Calculated properties

With OFR2, we obtain for CaRu2Al3 in P4/mmm a cell volume per atom of 16.2 Å^3/atom.